First-principles data

r²SCAN on HSE06 geometries run on 4H-SiC, interstitial O atom paired with substitutional Mg on the Si site, 4H polytype, charge +1, spin 1/2, on the quasi-cubic site of Si, about C1 symmetry, nucleus: Si with 4 C at 1.86 to 1.88 Å, 1.86 Å from the atom with the most spin, the higher in isotropic coupling's size of 2 such (remark: the isotropic part lacks core polarization) finished: ²⁹Si isotropic hyperfine coupling constant = 26.4 MHz, anisotropic ²⁹Si hyperfine constant b (A∥ = a + 2b) = 0.79 MHz